DFT results

Sc2Mn2Ga2C in C2/m (external pressure of 10 GPa) was studied in vdW-DF3-opt2, where its density of states within about 0.2 eV of the Fermi level equals 0.536 states/eV per atom.
Within r2SCAN meta-GGA, Rb3K3Cd6AsP5 in P31m is found to have a hole mass (harmonic mean over directions) of 0.121 m_e.